DFT results

| formula | system | experiment | functional | result |
|---|---|---|---|---|
| tetragonal bismuth iron oxide | under an applied pressure of 2 GPa | BiFeO3 (R3c) at ambient pressure: ordered moment = 3.8 μB (for Fe, approximate) | DFT (LDA) | maximum spin magnetic moment on a single atom 3.538 Bohr magnetons |
| HfZrSiGeTe8 | sheet, +2% uniaxial strain along a shortest lattice vector | - | optB88-vdW | directionally averaged hole effective mass (harmonic mean) 0.384 mₑ |